DFT results

r²SCAN+rVV10 gives hexagonal Ti3C2Ga in P63/mmc a formation energy of -1.0 eV/atom.

DFT (r2SCAN) gives rhombohedral ordered Hg0.25Zn0.75S0.75Te0.25 in R3m a formation energy of -0.6 eV/atom.

hybrid DFT (HSE06) gives Ba2PtCu in Amm2 (remark: doubtful: it includes the strain energy of another functional's geometry) a formation energy of -0.4 eV/atom.

WC predicts that orthorhombic Ca3SnF2 (calcium tin fluoride) in Cmcm has a formation energy of -2.4 eV/atom.